Calculated properties

At the PBEsol level, Si2CGe in Pmm2 ([010] axis strained by -2.25%, remaining dimensions unchanged) shows a mean nearest-neighbour (NN) spacing of 2.055 Å.
According to r2SCAN, Pb2ZnSn3Se6 in C2/m (on the lattice of Pb2CdSn3Se6) has a mean nearest-neighbour (NN) spacing of 2.755 Å and a mean distance d_avg of the 6 nearest atoms from the Zn site of 2.817 Å.